r²SCAN predicts that SrPbGa4O8 (space group Imm2) has an effective hole mass parallel to b of 2.0 m_e, a hole eff. mass (a direction) of 7.3 m_e and a hole effective mass along [001] of 13 m_e. HSE06 gives SnMnCu2SeS3 (space group Cm) a theoretical band gap E_g of 1.22 eV. r²SCAN gives ZnMg2Ba (space group Cmcm) a Bader partial charge averaged over Ba sites of 1.08 e, a Bader partial charge averaged over Mg sites of 0.78 e and a Bader partial charge averaged over Zn sites of -2.63 e. r²SCAN predicts that C14 Laves phase BaNa2 has a L* value of 89, a CIELAB red-green coordinate a* of -3, a b* (CIELAB color) of 9 and a C* value in CIELAB color space of 9. r²SCAN gives AlMn4CuSe8 (space group F-43m) a magnetization M of 1.14 μB/atom. r²SCAN predicts that ZrNbNi6 (space group P-6m2) (remark: metallic, and in good metals electrons carry most of the heat) has a Pugh's ratio B/G of 2.44, a longitudinal wave velocity of 6.02 km s⁻¹, a transverse wave speed c_T of 3.10 km s⁻¹, an average speed of sound of 3.47 km s⁻¹, a Debye temperature of 446 K and a minimum lattice contribution to the thermal conductivity of 1.3 W/m-K. r²SCAN+rVV10 gives AuGdBaTe3 (space group Cmcm) a magnitude of the Gd quadrupole coupling constant of 130 MHz and a highest NQR transition frequency for Gd of 73.7 MHz. r²SCAN gives SnMgTeO6 (space group P321) a slope of E_g versus pressure of 47.2 meV/GPa, a theoretical volumetric deformation potential of the energy gap of -6.91 eV, a theoretical change in the smallest direct energy gap per unit volumetric strain of -6.86 eV and a hydrostatic bulk modulus of 146 GPa.